Within r2SCAN on HSE06 geometries, a Fe-for-Sn substitution in cassiterite (stannic oxide) (charge 0, spin 2, about D2h symmetry, nucleus: Sn with 6 O at 2.05 to 2.11 Å, 3.16 Å from the atom with the most spin, mean of 2 alike) (remark: the isotropic part lacks core polarization) is found to have a Fermi contact term of the ¹¹⁹Sn hyperfine interaction of -58.9 MHz and an anisotropic ¹¹⁹Sn hyperfine coupling constant b (A∥ = a + 2b) of -2.65 MHz.